Task: estimate the LDA (VWN) result for Ni2B in I4/mcm, #140 (uniaxially strained by +1% along [001]).
Answer: theoretical energy gap 0.0 eV
As measured, unstrained Ni2B (I4/mcm) has a band gap of 0 eV (metallic, no gap).